Simulation summary

Crystal  Space group  Case  Method  Result
Fe7Co  Im-3m  Ru(Co), 1 out of 4  PBEsol  DOS within ~0.4 eV of EF 0.883 states/eV per atom; DOS spin polarization near EF 20.80 %; total magnetic moment per cell 69.57 μB; largest atomic spin magnetic moment 2.336 μB
rocksalt scandium mononitride (001) surface  Fm-3m  thickness t = 20.3 Å  LAK  IP 3.87 eV